trigonal PdAuSb$_2$ [P$\bar{3}$m1], (10$\bar{1}$0) surface plane, film 7.4 angstroms in thickness; WC; computed band gap: 0.0 eV
monoclinic IrPtGe$_2$ [P2$_1$/m], neutral platinum vacancy defect, calculated in a cell of 32 atoms; HSE12; density of states within about 0.4 eV of the Fermi level: 0.139 states/eV per atom
orthorhombic CuPSe [Pnma], (001) surface plane, film 10.7 angstroms in thickness; HSE06; computed band gap: 0.0 eV
orthorhombic V$_3$W$_2$Mo$_3$ [Immm], (010) surface plane, film 6.5 angstroms in thickness; HSE06; density of states within about 0.2 eV of the Fermi level: 0.791 states/eV per atom
triclinic ZnCdAs$_2$O$_7$ [P1]; r2SCAN; mean distance from Cd to its 5 nearest neighbours: 2.295 Å
Ba2CdB2O6, (100) film, about 8 Å thick; EV93; electron affinity: 1.3 eV
orthorhombic MgAg$_2$TeSe$_4$ [Imma]; HSE06 (remark: doubtful: it includes the strain energy of another functional's geometry); formation energy: -0.3 eV per atom
Mg6IrBi2 [P31m], neutral Mg vacancy (8-fold site), 27-atom cell, from the pure elements; mBEEF (remark: doubtful: it includes the strain energy of another functional's geometry); formation energy: 1.3 eV
cubic Nb$_3$W$_5$ [Im$\bar{3}$m]; OFR2; density of states within about 0.4 eV of the Fermi level: 0.537 states/eV per atom
hexagonal Mg$_4$Zn$_3$ [P6/mmm]; vdW-DF-C09; density of states within about 0.4 eV of the Fermi level: 0.310 states/eV per atom
Ag$_2$MoBr$_6$, neutral molybdenum antisite on the silver site in a sheet, calculated in a cell of 36 atoms; LDA; work function: 5.9 eV
Sn3PbSSe2Te [I4/mmm]; PBEsol; volume: 28 Å³ per atom
InAlBP3 [Pmn21]; r2SCAN+SOC; hole mass (harmonic mean over directions): 0.286 m_e
orthorhombic V$_2$WGe$_6$ [C222]; MACE-MPA-0 (machine-learned potential); shear modulus (Hill average): 110.4 GPa; Young's modulus (Hill average): 271.5 GPa; highest zone-centre vibration of the computed cell: 267.9 cm⁻¹; Poisson's ratio (Hill average): 0.230; longitudinal speed of sound in a polycrystal: 5.919 km/s; transverse speed of sound in a polycrystal: 3.507 km/s
rhombohedral Pd$_2$AuSi$_4$ [R$\bar{3}$m], neutral silicon antisite on the gold site, calculated in a cell of 28 atoms; AM05; density of states within about 0.4 eV of the Fermi level: 0.317 states/eV per atom
VCr2Mn [I4/mmm]; optB86b-vdW; density of states within about 0.2 eV of the Fermi level: 0.681 states/eV per atom